At the DD-PBE0 on HSE06 geometries level, a complex of a Cl-for-O substitution and an O vacancy in monoclinic ZrO2 (charge +2, spin 1/2, on the O site with 3 Zr at a mean 2.09 Å and the O site with 3 Zr at a mean 2.09 Å, about C1 symmetry, nucleus: O with 4 Zr at 2.08 to 2.33 Å, 5.63 Å from the atom with the most spin) shows an isotropic ¹⁷O hyperfine constant A_iso of -7.72 MHz, a ¹⁷O anisotropic hfi parameter (A∥ − a)/2 of -1.10 MHz, a ¹⁷O quadrupole coupling constant of 0.94 MHz and a Voronoi spin population of the atom of 0.008 electrons.
According to PBEsol on HSE06 geometries, a complex of a C-for-O substitution and a Nb-for-Hf substitution in m-HfO2 (charge +2, spin 1/2, on the O site with 3 Hf at a mean 2.08 Å, about C1 symmetry, nucleus: O with 3 Hf at 2.05 to 2.11 Å, 2.8 Å from the atom with the most spin) has an isotropic ¹⁷O hyperfine constant A_iso of -6.52 MHz, a ¹⁷O anisotropic hfi parameter (A∥ − a)/2 of -3.27 MHz, a ¹⁷O quadrupole coupling constant of -0.60 MHz and a Voronoi spin population of the atom of 0.022 electrons.
At the r2SCAN on HSE06 geometries level, La on Al's site next to Y on Al's site in alpha-Al2O3 [R-3c] (charge +2, spin 1, about C1 symmetry, nucleus: O with 3 Al at 1.88 to 1.97 Å, 1 O at 2.14 Å and 1 Y at 2.52 Å, 7.27 Å from the atom with the most spin) (remark: in a test radical the isotropic part was over 25% off the all-electron value) shows an isotropic ¹⁷O hyperfine constant A_iso of -39.7 MHz and a ¹⁷O anisotropic hfi parameter (A∥ − a)/2 of -37.6 MHz.